First-principles data

crystal & case & method & remark & result \\
\hline
bare (100) face of Si$_{0.5}$Ge$_{0.5}$ reconstructed into a p(2×2) pattern of tilted dimers & recoil ejection of Si from the surface, kick along the outward normal to the Si atom, which has 2 Si-Ge and 1 Si-Si bonds to the surface and lies 0.90 Å below the highest atom, 1.22 nm² cell at 0 K & r2SCAN meta-GGA & Bader's method divides the host's own bonds unreliably & Bader charge of the kicked Si (before the kick) 0.03 e; mean Bader charge of the Ge bonded to it (before the kick) -0.04 e; mean Bader charge of the Si bonded to it (before the kick) 0.08 e \\
clean Si(100)-p(2×2) (buckled dimers) + 6.8 HF/nm² & recoil ejection of SiF3 from the surface, recoil group: whole SiF$_3$, direction: outward normal, surface attachment: 1 Si-Si bond, depth of group's Si below highest atom: 1.17 Å, cell: 1.18 nm², temperature: 0 K & r2SCAN meta-GGA & Bader's method divides the host's own bonds unreliably & Bader charge of the kicked Si (before the kick) 2.13 e; mean Bader charge of the Si bonded to it (before the kick) 0.15 e \\